Calculated properties

MnP-type NiSi, W–vacancy complex (W_Ni–V_Ni), at the energy minimum of the migration path
functional: DFT (PBEsol)
remark: a rival form or path lies close; not checked against measurements
relaxation volume: 4.4 Å^3

ZrO₂:Ca (Pca2₁, 3.12% cation-site substitution, 1.56% of O sites vacant for charge balance), εxx = εyy = 0% referred to the polar phase's (111) plane, this phase's own lowest-energy orientation, one SQS realization, Zr₃₁CaO₆₃
functional: r²SCAN+rVV10
remark: not checked against measurements
short lattice constant of the pseudocubic cell: 5.067 angstrom
intermediate pseudocubic lattice parameter: 5.102 angstrom
longest pseudocubic axis: 5.273 angstrom

gas-phase dissociation MgCl(SMe) → Mg(SMe) + Cl
functional: PBE0-D3(BJ)//ωB97X-D3(BJ)
remark: not checked against measurements
bond dissociation energy (BDE) at 0 K: 4.63 eV

gas-phase ligand-exchange reaction of MoO₂Cl₂ with SiH₃N(CH₃)₂ to form MoO₂(N(CH₃)₂)Cl and SiH₃Cl
functional: PW6B95-D3(BJ)//ωB97X-D3(BJ)
remark: not checked against measurements
H(products) − H(reactants) at 298 K: -31.8 kJ mol⁻¹

wurtzite GaN containing 8.33 at.% iron relative to total cations, no applied stress, one SQS realization with cell contents Ga₄₄Fe₄N₄₈
functional: r²SCAN+rVV10
Q_Bader(Ga), mean: 1.67 e
Q_Bader(Fe), mean: 1.54 e
Q_Bader(N), mean: -1.66 e

Mo(110) slab with a p(2×1) array of O adatoms in threefold-coordinated hollows (½ monolayer), N atom (bonded to O and N, and to 2 Mo of the surface) of intact adsorbed N2O, adsorbed at a surface density of 0.89 × 10¹⁴ per cm²
functional: RPBE ΔSCF on r²SCAN+rVV10 geometries
remark: not checked against measurements; at best metastable, as a reacted form is lower
core-level N 1s binding-energy shift (relative to N bonded to N and O in gaseous N2O, after adding the adsorbate-free surface's work function): -6.80 eV

oxygen vacancy in amorphous mixed In–Ga oxide, metal ratio In:Ga = 1:2, 180-atom model no. 3
functional: r²SCAN + transition-state theory
remark: a learned potential made the glass; not checked against measurements
log₁₀ Dq (cm² s⁻¹), q = +2, at 100 °C: -14.8
log₁₀ Dq (cm² s⁻¹), q = +2, at 200 °C: -11.8
log₁₀ Dq (cm² s⁻¹), q = +2, at 300 °C: -9.9
log₁₀ Dq (cm² s⁻¹), q = +2, at 400 °C: -8.6

pristine NiAl(110), surface Ni atom (bonded to 6 Al and 4 Ni, and to Ga of the adsorbate; 0.2 Å below the adsorbate-free surface's top heavy atom; one of 2 alike) beside reacted GaEt3 (split into C4H10Ga (on Al and Ni) and C2H5 (on Al and Ni)), adsorbed at a surface density of 1.08 × 10¹⁴ per cm²
functional: PBEsol ΔSCF on r²SCAN+rVV10 geometries
remark: its lab check passed, but had no case like this; other products may be lower
Ni 2p3/2 binding energy (referenced to the Fermi level, calibrated to one measured line): 852.78 eV
binding energy offset of the nickel 2p3/2 photoemission peak from the substrate's own peak: -0.09 eV

Co on the Al site at the (101)[010] symmetric tilt grain boundary in θ-CuAl₂, replacing Al at the most compressed boundary site, coverage of one solute atom per 0.92 nm²
functional: DFT (r2SCAN)
remark: not checked against measurements; a lower structure of the clean boundary exists
solute binding energy relative to a substitutional site in bulk CuAl₂, negative if bound: -0.75 eV

gaseous nPrOH, name: 1-propanol
functional: binary-encounter-Bethe (BEB) theory on Hartree-Fock orbitals with an ωB97M-V threshold
remark: not checked against measurements
total electron impact ionisation cross-section at 100 eV: 9.70 Å²
total electron impact ionisation cross-section at 200 eV: 7.89 Å²
total electron impact ionisation cross-section at 500 eV: 4.71 Å²
total electron impact ionisation cross-section at 1000 eV: 2.87 Å²

one Co atom on free-standing pristine monolayer GaS, where it lands, in a periodic sheet of 64 atoms
functional: r²SCAN+rVV10
highest occupied molecular orbital (HOMO) energy with respect to the vacuum on the atom's side of the sheet: -5.31 eV
energy of the lowest unoccupied state referenced to the atom-side vacuum level: -4.04 eV

tetragonal P42/nmc HfO₂ with La substituting 12.5% of the cation sites and charge-compensating vacancies on 3.12% of the O sites, εxx = εyy = 0% referred to the polar phase's (111) plane, this phase's own lowest-energy orientation, one SQS realization, Hf₂₈La₄O₆₂
functional: DFT (LDA)
remark: the same calculation in r2SCAN+rVV10 missed its lab check; the tetragonal cell is distorted, and is tetragonal only on average; nearer to cubic than to tetragonal
mean static dielectric constant at fixed strain: 32.3
out-of-plane static permittivity at fixed strain, fourfold axis about 55° from the film normal: 27.7
lowest principal static dielectric constant at constant strain: 26.8
intermediate principal component of the static permittivity tensor (clamped): 27.7
maximum principal static dielectric constant, strain-clamped: 42.6

Ir(111) with one fcc-bound O atom per four top-layer Ir atoms (2×2 periodicity), F atom (bonded to Mo; one of 4 alike) of intact adsorbed MoF6, adsorbed at a surface density of 0.98 × 10¹⁴ per cm²
functional: RPBE ΔSCF on r²SCAN+rVV10 geometries
remark: its lab check passed, but had no case like this; partly dissociated, with a bond stretched by over 18%; a bond of the surface opens
F 1s binding energy (referenced to the Fermi level, calibrated to one measured line): 682.99 eV

the gas-phase dissociative ionization e⁻ + CHF=CF → C2F2⁺ + H + 2 e⁻, parent molecule: 1,2-difluorovinyl radical
functional: B2GP-PLYP-D3(BJ)//ωB97X-D3(BJ)
remark: not checked against measurements
Eth (thermochemical, 0 K): 13.63 eV

InGaZnO₄ (indium gallium zinc oxide) (P2/m, monoclinic), Si–Zn complex (Si_Ga–Zn_Ga), Ga and Zn ordered in rows, charge +1, spin 1/2, about C1 symmetry, nucleus: Ga with 5 O at 1.85 to 2.14 Å, 1.94 Å from the atom with the most spin
functional: DD-PBE0 on HSE06 geometries
remark: the isotropic part lacks core polarization
Fermi contact term for ⁶⁹Ga: -70.5 MHz
dipolar hyperfine coupling T(⁶⁹Ga) (A∥ = A_iso + 2T): -1.00 MHz

Cu (111), bare, reaction Ru(EtCp)(NC4H4) → Ru(NC4H4)* + EtCp* (Ru(EtCp)(NC4H4) = (ethylcyclopentadienyl)(pyrrolyl)ruthenium), supercell area of 0.88 nm²
functional: r²SCAN+rVV10
remark: this method missed its lab check on barriers; crowded by its periodic images; the saddle may be that of another motion
ΔETS (vs. separated reactants): 0.81 eV

SiO2 on diamond(111), C atom (bonded to 4 C at 1.54 to 1.55 Å; 1.2 Å into the diamond from the interface) in a stack
functional: hybrid DFT (HSE06)
remark: one small model of the interface
q_C (IAO, ground state): -0.05 e

Ru (0001), bare, tricarbonyl(trimethylenemethane)ruthenium adsorbed on a full inhibitor layer of methanesulfonic acid (bound by MeSO3H → CH3SO3* + ½ H2; 5.7 per nm²), A = 1.57 nm², P = 10 Pa
functional: transition-state theory on rev-vdW-DF2//r²SCAN+rVV10
remark: not checked against measurements; with estimated vibrations
log10 of the equilibrium fractional coverage by the intact molecule at 250 °C, ignoring reactions: -11.3

hydrogenated amorphous silicon carbonitride (SiCN:H) with 39% H (modelled as Si36N22C28H54), reaction Si-CH3 + H2S → Si-SH + CH4 of one molecule with one Si-CH3 bond, at one 1.87 Å bond picked for a low transition state, with the attacked Si bonded to 1 N and 3 C, and the leaving C to 3 H and 1 Si at angles of 111°, 111° and 112° to the bond, in the product
functional: r²SCAN+rVV10
remark: the glass is a bond-switching model
separation between the Si under attack and the incoming molecule's S: 2.18 angstrom

intermetallic YZnSn (P6₃/mmc, hexagonal), DFT-r2SCAN optimised crystal structure
functional: r²SCAN + Boltzmann transport with a constant mean free path
remark: this method missed its lab check
295 K ordinary Hall coeff. (low field, B along a, − for electrons, + for holes): -22.8 ×10⁻¹⁰ m³/C
low-field ordinary Hall coefficient RH at 295 K for B ∥ c: 1.09 ×10⁻¹⁰ m³/C
295 K ordinary Hall coeff. (low field, avg. over directions, − for electrons, + for holes): -14.8 ×10⁻¹⁰ m³/C

organosilicate glass (SiCOH) with CH3/Si = 1/3 (Si₃₀C₁₀O₅₅H₃₀ model), reaction Si-O + HCl → Si-Cl + H-O of one molecule with one Si-O bond, single site chosen for a low-energy transition state: bond length 1.65 Å, Si under attack with 3 O and 1 C neighbors, departing O with 2 Si neighbors and a bond angle of 122°
functional: rev-vdW-DF2 on r²SCAN+rVV10 geometries
remark: the same calculation in r2SCAN+rVV10 missed its lab check on reaction energies; the glass is a bond-switching model
reaction energy ΔE referenced to the isolated molecule and the bare glass, negative if favorable: 0.22 eV

W (110), bare, reaction MoO2Cl2 → MoO2Cl* + Cl* at a full inhibitor layer of acetylacetone (enol) (bound by Hacac → C5H7O2* + ½ H2; 2.7 per nm²), supercell area of 1.48 nm²
functional: optB88-vdW//r²SCAN+rVV10
remark: not checked against measurements
reaction energy before product desorption, relative to the separated reactants: -2.02 eV

CH₃/Si(111) (1 ML, atop), C atom (in CO2; bonded to 2 O, and to C of the surface) of reacted CO2 (turned into C2H3O2 (with CH3 from the slab, on Si)), adsorbed at a surface density of 0.87 × 10¹⁴ per cm²
functional: r²SCAN ΔSCF on r²SCAN+rVV10 geometries
remark: other products may be lower; less sure, as electrons probably drifted into a level that the hole pulls down
carbon 1s ionisation energy referred to the adsorbate-free surface's vacuum level after calibration against a single measured line: 292.08 eV

bond scission of adsorbed CH₃CH₂CHC that gives CH₃CHCHC* and H* on cobalt (0001)
functional: r²SCAN+rVV10//rev-vdW-DF2
remark: the same calculation in rev-vdW-DF2 missed its lab check
Ea from the adsorbed reactant: 0.74 eV

β-Si3N4(0001) with 6.0 NH2 and 6.0 NH per nm², etch step (*N)2SnF2 + HCl(g) → (*N)SnClF2 + *NH (HCl breaking the Sn-N back bond; once the site has reacted with 1 HF; Sn in place of the reacting Si atom; the site also has a dative bond to *NH2), 1.50 nm² cell
functional: RPBE//r²SCAN+rVV10
remark: r2SCAN+rVV10 missed its lab check on barriers; a higher saddle may lie on the way
transition state energy ETS referenced to the free reactants: 2.95 eV
reverse barrier height (from an intermediate state): 2.86 eV

gas-phase dissociation TiCl3(SMe)⁻ → TiCl2(SMe) + Cl⁻
functional: ωB97M-V//ωB97X-D3(BJ)
remark: not checked against measurements; unsure, as CCSD(T) disagrees
dissociation energy (T = 0 K): 3.10 eV

α-AlF₃(112̄0) surface, ligand transfer F* + Si(CH3)4 → CH3* + SiF(CH3)3, which hands CH3 to a top Al atom (originally bonded to 5 F), cell area 1.39 nm²
functional: RPBE//r²SCAN+rVV10
remark: not checked against measurements
E_ads before reaction (negative = bound): 0.17 eV
ΔEr from isolated reactants to desorbed products: 0.26 eV
reaction energy to the adsorbed products, referenced to the separated reactants, excluding desorption: 0.48 eV
desorption energy (E_des) of the gas-phase product: -0.21 eV

adsorbed SiCH₃ on the Si-terminated (011) surface of MnP-type RhSi (axis convention b < a < c)
functional: RPBE//rev-vdW-DF2
remark: the same calculation in rev-vdW-DF2 missed its lab check
formation energy referenced to gas-phase CH₄, SiH₄ and H₂: -0.09 eV

the gas-phase dissociative electron attachment e⁻ + CF3CH2OH → CF3CHOH⁻ (rearranged) + H, parent molecule: 2,2,2-trifluoroethanol
functional: B2GP-PLYP-D3(BJ)//ωB97X-D3(BJ)
remark: not checked against measurements
Eth (thermochemical, 0 K): 1.57 eV

a stack of ZrO2/SiO2 on Si(001), interface 3, the second interface of SiO2 with ZrO2
functional: hybrid DFT (HSE06)
remark: one small model of the interface; this method missed its lab check
VBM of a-SiO₂ referenced to the VBM of a-ZrO₂: -0.55 eV
conduction band step going from amorphous SiO₂ up to amorphous ZrO₂: -1.86 eV

amorphous indium-zinc oxide (1:5 In:Zn), O atom (bonded to 4 Zn at 1.91 to 2.02 Å), defect-free, melt-quenched sample 2
functional: HSE06 on r²SCAN geometries
remark: such values missed their lab check; a learned potential made the glass
C_Q(¹⁷O): 3.40 MHz

Cl adsorbed on clean RuAl(110), coverage 1.0 nm⁻², reaction HCl(g) → Cl(surface) + 1/2 H2(g), cell area 1.00 nm²
functional: RPBE//r²SCAN+rVV10
remark: r2SCAN+rVV10 missed its lab check; r2SCAN+rVV10's magnetism here may be an artefact
average reaction energy from zero to this coverage: -0.91 eV